We ran harmonic transition-state theory on RPBE//rev-vdW-DF2 on the fragmentation of surface-bound Ru(CO)4 into Ru(CO)3 and CO adsorbates on Al-terminated RuAl(100) after preadsorption of 13.0 × 10¹⁴ H atoms/cm² (1.07 nm² of surface per periodic cell) (remark: the layer rearranges into a higher form than its reference, and a lower one may exist; it may split as it lands; the saddle has no imaginary mode on a rigid slab; may be too fast, as any rise to the separated fragments isn't counted) and found that its log10(k1/s⁻¹), forward step, T = 200 °C is 12.0, its log10(k1/s⁻¹), forward step, T = 300 °C is 12.1 and its log10(k1/s⁻¹), forward step, T = 400 °C is 12.2.
We ran HSE06 on antisite Si on the N sublattice paired with Si-site Ti in β-silicon nitride in P6_3/m (charge +3, spin 1, on the N site with 3 Si at a mean 1.74 Å, about Cs symmetry, nucleus: Ti with 6 N at 2.47 to 2.61 Å and 3 Si at 2.71 to 2.80 Å, part of the defect and with the most spin) (remark: transition-metal guests' couplings missed their lab check; much of the isotropic part may be the PAW potential's error; the orbital term is left out, and may be large) and found that its ⁴⁷Ti hyperfine matrix eigenvalue with the smallest absolute value is 17.6 MHz, its ⁴⁷Ti principal hyperfine coupling constant (intermediate in magnitude) is 26.5 MHz, its largest-magnitude principal value of the ⁴⁷Ti hyperfine tensor is 34.5 MHz and its core-polarization (CP) term of the ⁴⁷Ti contact hyperfine interaction is 48.6 MHz.
We ran harmonic transition-state theory on RPBE//rev-vdW-DF2 on the loss of one H atom from adsorbed CH3CH2I to the Ru(0001) surface, leaving CH2CH2I* and H*, at a CO precoverage of 9.8 per nm² (1.02 nm² of surface per periodic cell) (remark: only an estimate, as no saddle converged; further bonds break past the saddle; the reactant is unbound in this method, so this means little) and found that its log10(k1/s⁻¹), forward step, T = 200 °C is -5.8, its log10(k1/s⁻¹), forward step, T = 300 °C is -2.7 and its log10(k1/s⁻¹), forward step, T = 400 °C is -0.6.
We ran HSE06 on In-site Sn paired with an O vacancy defect in cubic indium oxide (In site surrounded by 6 O atoms averaging 2.19 Å away, m_tot(q = +3) = 0 μB, m_tot(q = +2) = 1 μB) (remark: one charge is never the lowest (negative U); the pair isn't bound at some charges) and found that its ΔQ (+3/+2) is 2.03 amu^½ Å and its maximum displacement of any atom between the q = +3 and q = +2 geometries is 0.14 Å.
When S-for-Si substitution at the CSL interface of tetragonal MoSi2(110) and WC-type TaN(0001) (Ta-terminated) (A = 0.71 nm² per solute, coincidence lattice of 4:9 surface meshes, azimuthal rotation 0.1°, TaN strained by 2.8% and 2.5%) is calculated with r2SCAN (remark: not checked against measurements; an idealized interface, with no sites tried inside the TaN; the host has moments that may be an artifact; the conductor would break within itself first), the solute energy on the TaN fracture surface minus that on a substitutional site in bulk MoSi2 is -4.69 eV.
We ran r2SCAN+rVV10 on the band of the bend of OH bonded to Si (mixed with the Si-O stretch of OH bonded to Si; motion of the slab's own bonds; the lower in wavenumber of 2 such; one mode per cell) at the reacting site before the step Hf-O-H* + SiMe3(NMe2) → Hf-O-SiMe3* + HNMe2 (earlier: HfCl4 binds at O-H and loses Cl as HCl, then H2O replaces the grafted group's Cl with OH, releasing HCl (three times)) on α-cristobalite SiO2(101) surface with 4.9 single silanol groups per nm² (cell covering 1.6 square nanometres) and found that its contrib. of named motion to band is 67 %.
When an O atom (neighbours Ga at 1.88 Å (which has 4 O), Ga at 2.01 Å (5 O), In at 2.13 Å (5 O), In at 2.48 Å (5 O); 3.34 Å from the defect) at an O vacancy holding one H (charge +1; as H on metal; the missing O was bonded to 1 In, 1 Ga and 2 Zn; nearest metals In at 2.0 Å, Zn at 2.1 Å, Zn at 2.3 Å, Ga at 2.5 Å and In at 3.6 Å) in amorphous phase of In-Ga-Zn-O with 3:2:1 cation stoichiometry is calculated with r2SCAN (remark: such values missed their lab check; a learned potential made the glass; includes a lasting rearrangement of the glass), the ¹⁷O quadrupole coupling C_Q (eQV_zz/h) is 3.01 MHz and the quadrupolar asymmetry is 0.76.
We ran r2SCAN on O interstitial (O_i) near the interface, m-HfO2(001) on a-SiO2 (5.1 Å into the monoclinic HfO2 from interface 2, bonded to 3 Hf + 1 O at charge +2, bonded to 3 Hf at charge -2, Fermi level at the VBM of monoclinic HfO2, against O2 molecules) (remark: one site in one model; the defect moves or rebonds away from this site; not checked against measurements) and found that its E_f (q = 0) is 1.32 eV, its E_f (q = -1) is 2.45 eV and its E_f (q = -2) is 3.35 eV.
When polar orthorhombic (Pca21) Hf0.75Zr0.25O2 with Ba on 6.25% of the cation sites and compensating vacancies on 3.12% of the O sites (fully relaxed, one Hf23Zr7Ba2O62 SQS, lowest unconstrained polarization switching pathway found for 32 f.u.) is calculated with r2SCAN+rVV10, the volume per cation site at the transition state is 33.63 Å^3 and the computed energy gap (at the transition state) is 4.35 eV.
We ran DD-r2SCAN on substitutional Sb paired with an interstitial N atom in diamond cubic silicon in Fd-3m (most stable geometry for each charge state) and found that its lowest eigenvalue of the elastic dipole tensor in charge state 0 (positive for lattice expansion) is 7.6 eV, its intermediate eigenvalue of the elastic dipole tensor in charge state 0 (positive for lattice expansion) is 8.4 eV and its highest principal component of the elastic dipole tensor, P_max (charge state 0, positive for expansion of the host) is 19.2 eV.
We ran optB86b-vdW on r2SCAN geometries on Co migration by the vacancy mechanism in TiSi2 in Fddd (starting from Co on Si's site and a vacancy of Si, whose lowest pair has Co moved to Ti's site, axes a < b < c, rich limits set by the pure elements or spontaneous vacancies, ignoring other compounds) (remark: the same calculation in r2SCAN missed its lab check; an upper bound; diffusion in real samples may be far faster) and found that its diffusion activation energy at the equilibrium vacancy concentration under Ti-rich conditions is 1.95 eV and its diffusion activation energy at the equilibrium vacancy concentration under Si-rich conditions is 2.78 eV.
We ran PBEsol on SnS-type Janus monolayer PbGeS2 having Ge–S atoms on the top face and Pb–S atoms on the bottom face (coherent reversal path at constant lattice) (remark: not checked against measurements) and found that its polarization switching barrier is 80.91 meV per 4-atom cell.
We ran RPBE ΔSCF on r2SCAN+rVV10 geometries on a surface Ta atom (bonded to H and 10 Ta; level with the adsorbate-free surface's top heavy atom; one of 2 alike) beside reacted GaEt3 (split into C2H5Ga (on Ta), C2H5 (on Ta), C2H4 (on Ta) and H (on Ta)) on bare Ta(110) slab (adsorption density 0.81 nm⁻²) (remark: its lab check passed, but had no case like this; other products may be lower) and found that its Ta 4f7/2 core-level binding energy relative to EF (calibrated against one experimental peak) is 21.98 eV and its Ta 4f7/2 binding energy shift relative to the substrate peak is 0.41 eV.
We ran ωB97M-V/SMD//B3LYP-D4 on the aqueous cleavage of the Ti-N bond of TiF3-NH2 (a cluster model of the oxidised surface of a nitride of Ti) by water (3 further explicit waters, in pure water, hydrolysis) (remark: this method missed its lab check; includes the metal's uptake of water; the metal may hold too few waters) and found that its relative Gibbs energy of the pre-reactive complex (25 °C, separated reactants as zero) is -106.2 kJ mol⁻¹, its ΔG‡ (Ti–N cleavage, 25 °C, vs. separated reactants) is -55.9 kJ mol⁻¹ and its ΔG(separated reactants → product complex) at 25 °C is -105.3 kJ mol⁻¹.
When a single silver adatom on iridium (111) subjected to 1.5% in-plane biaxial compression is calculated with r2SCAN+rVV10 (remark: this method missed its lab check on metal adatoms), the Eb of the adatom relative to the free atom (negative = bound) is -2.941 eV.
When SiHCl2 adsorbed on Si-terminated Mo3Si(110) precovered with 5.9 I per nm² (1.35 nm² of surface per periodic cell) is calculated with r2SCAN+rVV10//rev-vdW-DF2 (remark: the same calculation in rev-vdW-DF2 missed its lab check on clean surfaces; an adsorbed state may be short-lived), the formation energy relative to HCl(g), SiH4(g) and H2(g) is -0.83 eV and the adsorption energy relative to that on the clean surface (positive = destabilized) is 2.07 eV.
When the band of the W-O stretch of O bonded to Ga and W (mixed with the Ga-O stretch of O bonded to Ga and W; one mode per cell) at the reacting site before the step O-H* + O-WF5* → (O)2WF4* + HF (earlier: WF6 binds at O-H and loses F as HF) on a-InGaZnO4 surface at a coverage of 6.9 OH/nm² (cell covering 1.2 square nanometres) is calculated with r2SCAN+rVV10 (remark: not checked against measurements; one small patch, and a learned potential made the glass), the IR band intensity per simulation cell (electric field along the surface normal) is 33 km/mol.
We ran r2SCAN+rVV10 on r2SCAN geometries on the recoil ejection of HfF5 from the surface of rearranged form of fluorinated monoclinic HfO2(-111), with F, then modified (O replaced by 2 F: 1.5 per nm²) (kick along the outward normal to the group HfF5 as a whole with ligands that it shared with its neighbours, which has 2 Hf-O, 1 Hf-F and 5 F-Hf bonds to the surface and whose Hf lies 3.77 Å below the highest atom, 1.31 nm² cell at 0 K) (remark: not checked against measurements) and found that its energy to remove a neutral HfF5 fragment to infinity without any relaxation is 15.94 eV.
When N-site O paired with N-site O in wurtzite aluminum nitride (C1-symmetric defect with net charge 0) is calculated with PBEsol at r2SCAN's lattice, the mean O–Al distance over 3 neighbors of the defect O with the shorter nearest-Al distance is 1.819 Å and the mean O–Al distance over 3 neighbors of the defect O with the longer nearest-Al distance is 1.863 Å.
We ran PW6B95-D3(BJ)//ωB97X-D3(BJ) on the gas-phase abstraction Co(Me-amd)2 + CH3 → Co(CH3NC(CH2)NCH3)(Me-amd) + CH4 (Me-amd: N,N'-dimethylacetamidinate) (remark: the same calculation in ωB97M-V missed its lab check on transition metals' reaction enthalpies; a ground state's spin is unsure) and found that its ΔH_rxn at 298 K is -35.1 kJ mol⁻¹.
We ran RPBE on rescaled r2SCAN geometries on cleavage through a sheet of La on Rh sites in the (111) plane of Rh in Fm-3m (4.0 La per nm² or 1 per 4 primitive cells of the plane, neutral cell, cut between atomic planes 2.19 Å apart) (remark: not checked against measurements; may be of another magnetic state) and found that its change in the work of rigid separation from the pure host value, per lanthanum atom is -1.41 eV, its critical stress σc for rigid cleavage, estimated at the r²SCAN peak-stress opening is 20.7 GPa and its relative change in peak traction compared with the pure crystal, estimated at the r2SCAN peak opening is -30.5 %.
We ran PBEsol on interstitial He in zinc-blende GaP in F-43m (in the lowest form on its migration path) (remark: not checked against measurements) and found that its relaxation volume in charge state 0 is 4.1 Å^3.
When an O atom (bonded to 4 In; to 3 In without the defect; 2.20 Å from the defect) at an O vacancy with one H 4.1 Å away (charge +1; as H on metal; the missing O was bonded to 4 In; the metals nearest to the vacant site are In at 2.2 Å, In at 2.3 Å, In at 2.5 Å, In at 2.7 Å and Zn at 2.9 Å) in amorphous InZnO_x (In/Zn = 5/1) is calculated with HSE06 on r2SCAN geometries (remark: such values missed their lab check; a learned potential made the glass; the sign means little, as η is near 1), the ¹⁷O quadrupole coupling C_Q (eQV_zz/h) is -0.79 MHz.
We ran HSE06-D3(BJ) on r2SCAN+rVV10 geometries on antiparallel bilayer CdCl2 sliding from AbC AcB to AbC BaC stacking (bottom-up stacking notation, uppercase anions) (remark: not checked against measurements) and found that its change in the potential step ΔV = V(vacuum above) − V(vacuum below) is 28.7 mV and its switchable 2D polarization (half the absolute change in out-of-plane dipole moment per unit area) is 0.127 pC/m.
We ran ωB97X-D3(BJ) on the transition state for gas-phase ligand exchange between SiH2(OCH3)2 and BH3 to give SiH3OCH3 and BH2OCH3 (singlet-state reaction) and found that its distance between the B and O atoms of the bond being made is 1.46 Å and its Mayer bond order between the bond-forming B and O atoms is 0.89.
When (001)-oriented polar orthorhombic Hf0.5Zr0.5O2 (space group Pca2_1) between short-circuited (110)-oriented molybdenum electrodes (8 cation planes, ordered alloy, bcc Mo in-plane strained to the film, abrupt interfaces and one domain, polarization from a cubic fluorite reference pointing toward the top interface, single O atom inserted between cation planes 4 and 5 from the bottom, one per 79 Å², neutral) is calculated with r2SCAN+rVV10 (remark: not checked against measurements), the E_f of the added O vs. O2 at 0 K (uncorrected) is 1.34 eV, the ΔNe (Bader, defect to bottom electrode's own atoms) is 0.00, the number of electrons donated by the defect to the top electrode's own atoms (Bader analysis) is 0.00 and the Bader charge of the added O is -0.70 e.
We ran r2SCAN on HSE06 geometries on Al-site Hf paired with Al-site Mg in θ-alumina (charge +1, spin 1/2, on the Al site with 6 O at a mean 1.93 Å and the Al site with 6 O at a mean 1.93 Å, about C1 symmetry, nucleus: O with 3 Al at 1.76 to 1.89 Å, 2.93 Å from the atom with the most spin) (remark: HSE06, which gave the structure, may spread the hole too far) and found that its nuclear quadrupole coupling constant of ¹⁷O is 1.88 MHz and its ∫(ρ↑ − ρ↓) dV over the atom's Voronoi cell is 0.058 electrons.
We ran r2SCAN on HSE06 geometries on vanadium (V, which isn't a vacancy) on Ti's site in tetragonal SrTiO3 in I4/mcm (charge 0, spin 1/2, about C1 symmetry, nucleus: O with 1 V at 1.75 Å, 1 Ti at 2.19 Å and 2 Sr at 2.70 to 2.73 Å, 1.75 Å from the atom with the most spin) (remark: some of the distortion may be the host's own; in a test radical the isotropic part was over 25% off the all-electron value) and found that its isotropic ¹⁷O HFCC is 8.51 MHz and its uniaxial hyperfine constant b of the oxygen-17 nucleus (A∥ = a + 2b) is -1.77 MHz.
When the O in-diffusion saddle point for the mixed Si–Ti termination of Ti5Si3(0001) (weakest-bound atom of a 4.2 atoms/nm² O adlayer (2 per supercell), between its preferred adsorption site and its preferred subsurface site in the top 2.15 Å, others still adsorbed) is calculated with rev-vdW-DF2 (remark: the saddle leads to a state with another adatom moved), the lower transverse-mode frequency of oxygen in the rigid-lattice approximation is 370 cm-1 and the O vibrational frequency (higher of two transverse modes, frozen lattice) is 753 cm-1.
When an intermediate of the gas-phase addition Mo((CH3)3CN)2(N(CH3)2)2 + BH3 → MoH(BH2NC(CH3)3)((CH3)3CN)(N(CH3)2)2 (singlet, with both the old and the new bonds) is calculated with PBE0-D3(BJ)//ωB97X-D3(BJ) (remark: not checked against measurements), the enthalpy change from the free reactants at 298 K is -154.8 kJ mol⁻¹.
We ran r2SCAN on r2SCAN+rVV10 geometries on a C atom (in C2H5; bonded to 3 H and C) of reacted ZnEt2 (split into C2H5Zn (on O) and C2H5 (on Zn)) on hydroxylated wurtzite ZnO(0001), with 5.6 bridging OH per nm² (coverage 0.92 per nm²) (remark: the slab has an unscreened polarization field; other products may be lower) and found that its ground-state QTAIM charge of C is 0.04 e, its q_Bader(C) with the core hole (hole charge included) is -1.08 e and its Bader electron gain ΔN of the adsorbate in response to core ionization (overestimates the transferred charge) is 0.21.
When the aqueous conversion of [Ca(SO4)(OH)(H2O)5]⁻ (distorted pentagonal bipyramidal, singlet, ligand bound by 1 sulfuryl O) to [Ca(SO4)(OH)(H2O)4]⁻ (pentagonal bipyramidal, singlet, ligand bound by 2 sulfuryl O) (balanced by liquid water; ligand, in any protonation state: sulfate) is calculated with LC-ωPBE-D3(BJ)/SMD//B3LYP-D4 with no outer waters (remark: not checked against measurements), the Gibbs energy change under standard-state conditions at 25 °C is -4.5 kJ mol⁻¹.